DFT results

Calculations on gaseous WO2(OtBu)2 (name: bis(tert-butoxo)dioxotungsten) with ωB97M-V//ωB97X-D3(BJ) yield a W 5d character of the excess-electron orbital in the relaxed anion of 60 %, an O 2p character of the excess-electron orbital in the relaxed anion of 23 %, a W 6s character of the excess-electron orbital in the relaxed anion of 11 % and an RMS radius of the excess-electron orbital in the relaxed anion of 1.6 Å.